- Mo3Au on an amorphous Al2O3 substrate: r2SCAN meta-GGA (remark: a learned potential made the glass; this method failed a lab check: effective work function on HfO₂) effective work function 4.247 eV
- crystalline Ni3Al on an amorphous ZrO2 substrate, with 4.5 O/nm² at the interface: r2SCAN meta-GGA (remark: a learned potential made the glass; this method failed its lab check) effective work function 4.450 eV
- crystalline Re on an amorphous Al2O3 substrate: r2SCAN meta-GGA (remark: a learned potential made the glass; this method failed its lab check) effective work function 4.614 eV
- crystalline Ir3Hf on an amorphous HfO2 substrate, with 4.5 O/nm² at the interface: r2SCAN meta-GGA (remark: a learned potential made the glass; this method failed its lab check) effective work function 4.824 eV
- crystalline Ir3Ta on an amorphous ZrO2 substrate, with 4.5 O/nm² at the interface: r2SCAN meta-GGA (remark: a learned potential made the glass; this method failed its lab check) effective work function 4.945 eV
- crystalline Re3Hf on amorphous ZrO2 with 4.5 O/nm² between them: r2SCAN meta-GGA (remark: a learned potential made the glass; this method failed its lab check) effective work function 4.094 eV
- crystalline Mo3Mg on an amorphous ZrO2 substrate, with 7 O/nm² at the interface: r2SCAN meta-GGA (remark: a learned potential made the glass; this method failed its lab check) effective work function 3.861 eV
- Ir3In on an amorphous HfO2 substrate: r2SCAN meta-GGA (remark: a learned potential made the glass; this method failed a lab check: effective work function on HfO₂) effective work function 4.320 eV